Calculated properties

We ran HSE06 on Ga2BeO4 (Pnma) and found that its computed direct band gap is 5.40 eV, its volumetric mass density is 5.60 g/cm^3 and its formation energy with respect to competing phases is 11 meV/atom.